Computed values

With r2SCAN+rVV10, we obtain for perovskite-type SrTiO$_3$ ((001) film at +1% biaxial strain, space group Ima2) (remark: not checked against measurements) a mean distance between strontium and its coordinating neighbours of 2.748 angstrom, a length of the shortest bond to any strontium atom of 2.635 angstrom, an ECN of Sr of 11.5, a largest deviation of Sr from its ideal lattice site of 0.09 angstrom, a mean distance between titanium and its coordinating neighbours of 1.947 angstrom and a length of the shortest bond to any titanium atom of 1.888 angstrom.